* NaAgSc2Te3Se (space group P4/mmm): MS2 (remark: doubtful: it includes the strain energy of another functional's geometry) mixing energy relative to NaAgSc2Te4 and NaAgSc2Se4 in the P4/mmm structure 8.198 meV/atom